Compound & Case & Theory & Remark & Mean ICOHP for H-O pairs where the added H binds to 1 O [eV] & ICOBI bond index of the H–O bonds, averaged over added H with O coordination number 1 \\
\hline
bare rutile SnO2(110) after adsorption of 14.0 H per nm² & 1.29 nm² supercell & r2SCAN+rVV10 & a rebuilt layer, which a real surface needn't reach; electrons probably enter the slab's conduction band, so it's sensitive to the cell and method; from a provisional projection; sensitive to the slab's thickness & -9.13 & 0.74 \\